TASK run on H interstitial near the amorphous HfO₂/amorphous InGaZn₄O₇ interface, on the a-InGaZn₄O₇ side, 1.6 Å from interface 2, bonds: 1 O at charge +1, 1 Hf and 2 Zn at charge -1 (remark: one site in one model; shallow levels aren't counted) finished: stable defect charge from VBM to CBM of amorphous InGaZn₄O₇ = 1 e
DFT-r2SCAN run on near-interface Ga_Al in an a-Al₂O₃/a-InGaZn₄O₇ stack, a-InGaZn₄O₇ side, 0.1 Å from interface 1, site with 5 O nearest neighbors (remark: one site in one model; shallow levels aren't counted) finished: stable defect charge from VBM to CBM of amorphous InGaZn₄O₇ = 0.00 e